Simulation summary

Sc2TaNbGe2 [P-4m2] / MACE-MPA-0 (machine-learned potential) / mean atomic volume 19 Å³/atom
LuFe2Si2 [I4/mmm] / PBEsol+SOC / N(E) within ~0.2 eV of EF 0.974 states/eV per atom
In6P3NSb2 [P3m1] / DFT-r2SCAN (remark: without LO-TO splitting) / top zone-centre optical mode 519 cm-1
Mg2Pb3S5 [R-3m] / DFT-HSE06 / theoretical E_gap 0.7 eV
In2GaAsSb2 [P-4m2], at 6 GPa / DFT-HSE06 / theoretical smallest direct gap 0.687 eV
SrZrO2S [P4mm] / rSCAN / mean atomic volume 18 Å³/atom
YInO3 [Pnma], +1.5% biaxial strain in the (001) plane / DFT-HSE06 / lattice constant a 5.867 Å / lattice parameter b 8.268 Å / unit-cell parameter c 5.397 Å / mass density 6.386 g/cc / mean NN distance 2.161 Å / shortest In–X distance (X in the first shell) 2.124 Å
ScInS3 [P2_1/m], uniaxial strain ∥ [010]: -0.75% / HSE06+D3 / min. optical phonon freq. at Γ (imag. as negative) 29.68 cm-1